r2SCAN+rVV10 run on GeAsSe in R-3m, No. 166 finished: density = 5.47 g/cm3, decomposition energy (negative if stable) = 49 meV/atom, atomisation energy per atom = 3.43 eV atom⁻¹, electronic DOS g(EF) = 0.04 per eV per atom; vs experiment: GeAsSe (orthorhombic): density 5.03 g/cm³ (calculated from X-ray cell)
vdW-DF3-opt2 run on ilmenite CdTiO3 finished: density = 5.83 g/cm3, decomposition energy (negative if stable) = -25 meV/atom; vs experiment: density 5.8 g/cm³ (ilmenite)
r2SCAN meta-GGA run on ordered Na0.5Li2.5Sn in I41/amd, No. 141 finished: density = 3.20 g/cm3, decomposition energy (negative if stable) = 28 meV/atom, atomisation energy per atom = 2.31 eV atom⁻¹, electronic DOS g(EF) = 0.39 per eV per atom
DFT (PBE) run on SrPt3Sb in P4mm finished: density = 12.14 g/cm3, decomposition energy (negative if stable) = 51 meV/atom, atomisation energy per atom = 4.81 eV atom⁻¹, electronic DOS g(EF) = 0.66 per eV per atom
r2SCAN meta-GGA run on CsLiThTe3 in Cmcm finished: density = 5.41 g/cm3, decomposition energy (negative if stable) = -39 meV/atom, atomisation energy per atom = 3.96 eV atom⁻¹
optB86b-vdW run on (NO2)PF6 in C2/m, No. 12 finished: density = 2.65 g/cm3, decomposition energy (negative if stable) = -70 meV/atom
r2SCAN meta-GGA run on Tm3CuGeS7 in P63, No. 173, no spin finished: density = 6.06 g/cm3
r2SCAN meta-GGA run on LiMgZn3P3 in Cm finished: density = 3.78 g/cm3, atomisation energy per atom = 2.75 eV atom⁻¹
r2SCAN meta-GGA run on RbPb2Nb3O10 in Pc, No. 7 finished: density = 6.51 g/cm3, decomposition energy (negative if stable) = 3 meV/atom, atomisation energy per atom = 5.87 eV atom⁻¹
DFT-LDA run on LiMgGa2 in P4/mmm finished: density = 4.44 g/cm3, electronic DOS g(EF) = 0.29 per eV per atom
DFT (PBEsol) run on Pd2TiTe2 in P-3m1, No. 164 finished: density = 7.56 g/cm3, electronic DOS g(EF) = 0.44 per eV per atom
r2SCAN+U run on Li2CoO2F in Cm, No. 8 finished: density = 4.26 g/cm3, decomposition energy (negative if stable) = 22 meV/atom